Simulation summary

1. trigonal Si2OS3 [P-31m]: HSE06 hybrid DFT calculated least direct gap 5.00 eV
2. Al2MoN4 [I-42d]: HSE06 hybrid DFT calculated least direct gap 2.70 eV
3. triclinic Fe6As4O15 [P-1]: HSE06 hybrid DFT calculated least direct gap 2.77 eV
4. triclinic TlNbI2Br4 [P1]: r2SCAN+rVV10 calculated least direct gap 1.10 eV
5. cubic LiLuFeH6 [F-43m]: HSE06 hybrid DFT calculated least direct gap 4.09 eV
6. orthorhombic Ag2S3 [Fdd2]: r2SCAN+rVV10 calculated least direct gap 1.01 eV
7. alpha-Ga4GeO8: HSE06 hybrid DFT calculated least direct gap 4.27 eV
8. monoclinic GaAlB2O6 [P21/c]: r2SCAN meta-GGA calculated least direct gap 5.21 eV
9. Pt8Ir2Te3Se17 [Pm]: HSE06 hybrid DFT calculated least direct gap 0.86 eV
10. hexagonal BaPdO3 [P63/mmc]: HSE06 hybrid DFT calculated least direct gap 1.63 eV
11. Y3InN4 [I4/mmm]: r2SCAN meta-GGA calculated least direct gap 1.33 eV
12. HgSb2 [Pna21]: HSE06 hybrid DFT calculated least direct gap 0.57 eV
13. rhombohedral Sn3S5 [R3m]: HSE06+D3 calculated least direct gap 1.95 eV, density 4.69 g/cm³, energy above competing phases 47 meV/atom
14. monoclinic TiV2O7 [Cc]: r2SCAN+U+rVV10 calculated least direct gap 2.58 eV
15. rhombohedral NiTcO3 [R-3]: r2SCAN+U calculated least direct gap 1.88 eV
16. CdIn2PbP4 [I-42m], no spin: r2SCAN+rVV10 calculated least direct gap 0.35 eV
17. tetragonal HfTa4Fe6Sb5 [I-4]: r2SCAN meta-GGA calculated least direct gap 0.20 eV
18. rhombohedral Rb3LiBr4 [R-3c]: HSE06 hybrid DFT calculated least direct gap 5.32 eV
19. MoO2F2 [Cmcm]: r2SCAN meta-GGA calculated least direct gap 4.47 eV
20. AlSi8As [Pmn21]: HSE06 hybrid DFT calculated least direct gap 1.28 eV, calculated band gap with spin-orbit coupling 1.19 eV
21. Cs4ZnPbBi2Te2 [Pccm]: HSE06 hybrid DFT calculated least direct gap 0.74 eV, calculated band gap with spin-orbit coupling 0.32 eV, density 5.11 g/cm³, energy above competing phases 61 meV/atom
22. orthorhombic Sn2SeS [Pmc21]: HSE06 hybrid DFT calculated least direct gap 1.38 eV
23. rhombohedral perovskite KNbO3: r2SCAN meta-GGA calculated least direct gap 3.65 eV
24. ZnAl2SnP4 [I-4]: HSE06+D3 calculated least direct gap 2.12 eV, calculated band gap with spin-orbit coupling 2.06 eV, density 3.61 g/cm³, energy above competing phases 0 meV/atom
25. monoclinic Sn4PS2Cl [C2]: HSE06 hybrid DFT calculated least direct gap 1.05 eV
26. cubic Be6Si5O12 [I-43m]: HSE06 hybrid DFT calculated least direct gap 6.17 eV
27. B1 BaS: HSE06 hybrid DFT calculated least direct gap 3.28 eV, calculated band gap with spin-orbit coupling 3.09 eV; vs lab value: smallest direct gap 3.94 eV (NaCl type, single crystal, 2 K, direct gap at X point), band gap 4.0 eV
28. monoclinic LuZnF5 [C2/c]: PBE0 calculated least direct gap 8.23 eV, density 5.56 g/cm³, energy above competing phases 24 meV/atom
29. α-As2Te3 [C2/m]: HSE06 hybrid DFT calculated least direct gap 0.79 eV; vs lab value: band gap 1.0 eV (298 K)
30. rhombohedral PbBiAsS [R3m]: HSE06 hybrid DFT calculated least direct gap 0.77 eV
31. rhombohedral MgGeF6 [R-3]: r2SCAN meta-GGA calculated least direct gap 7.20 eV
32. rhombohedral Sb4Se5S [R-3m]: HSE06 hybrid DFT calculated least direct gap 0.29 eV